DFT results

formula & space group & method & bulk modulus [GPa] & shear modulus [GPa] & Young's modulus [GPa] & measured \\
\hline
tetragonal BaO₂ & - & r2SCAN & 77 & 40 & 102 & bulk modulus = 105 GPa \\
monoclinic KLiN₆ & C2/c & r2SCAN & 20 & 9 & 23 & - \\
monoclinic LuBiTa₂O₈ (lutetium bismuth tantalum oxide) & P2 & r2SCAN & 106 & 52 & 135 & - \\
monoclinic Mn₃Pd₇O₂₀ (manganese palladium oxide) & P2/m & r²SCAN+U & 85 & 46 & 118 & - \\
tetragonal Sr₂VO₄ (strontium vanadium oxide) & I4/mmm & r²SCAN+U & 136 & 78 & 196 & - \\
rhombohedral Na₃La₅Sb₆ (sodium lanthanum antimonide) & R3 & r²SCAN+rVV10 & 44 & 21 & 55 & - \\
monoclinic Cs₂Be₂PtSe₄ (cesium beryllium platinum selenide) & C2/m & r2SCAN & 36 & 21 & 52 & - \\
rhombohedral Sc₃AlO₆ (scandium aluminum oxide) & R3̄ & r2SCAN & 194 & 95 & 246 & - \\
rhombohedral CaZrN₂ (calcium zirconium nitride) & R3̄m & r2SCAN & 175 & 133 & 319 & - \\
cubic intermetallic ScRh₂Al & Fm3̄m & r2SCAN & 180 & 96 & 244 & - \\
tetragonal PdGa₂S₄ (palladium gallium sulfide) & I4/m & r²SCAN+rVV10 & 39 & 31 & 73 & - \\
CsK4Br5 & Immm & r²SCAN+rVV10 & 16 & 8 & 21 & - \\
monoclinic Si₃ON₃H & Cc & r2SCAN & 140 & 62 & 162 & - \\
orthorhombic Sr₂FeInO₅ (strontium iron indium oxide) & Ima2 & r²SCAN+U & 115 & 51 & 133 & - \\
tetragonal intermetallic ScMgPt₂ & P4/mmm & r2SCAN & 144 & 51 & 136 & - \\
rhombohedral intermetallic Rh₃Be₄ & R3̄ & r2SCAN & 210 & 89 & 234 & - \\
trigonal NaLuTe₂ (sodium lutetium telluride) & P3̄m1 & r²SCAN+rVV10 & 35 & 23 & 57 & - \\
CsRbO & P21/m & r2SCAN & 22 & 7 & 18 & - \\
orthorhombic ZrCrP (zirconium chromium phosphide) & Pnma & PBE & 158 & 104 & 256 & - \\
tetragonal intermetallic AcPt₂ & I4₁/amd & r2SCAN & 113 & 24 & 67 & - \\
hexagonal intermetallic IrAl₃ & P6₃/mmc & r2SCAN & 165 & 63 & 168 & - \\
rock-salt LaSb & - & r²SCAN+rVV10 & 57 & 34 & 85 & bulk modulus = 71.5 GPa \\
Mg2CdBi2 & P3m1 & r2SCAN & 41 & 15 & 40 & - \\
orthorhombic BeGeN₂ & Pna2₁ & r2SCAN & 208 & 157 & 377 & - \\